* Ag (space group Fm-3m), Pb on Ag's site at the intrinsic stacking fault on (111): PBEsol on rescaled r2SCAN geometries (VASP) (remark: not checked against measurements) segregation energy at the site closest to the fault plane (negative = bound) -0.060 eV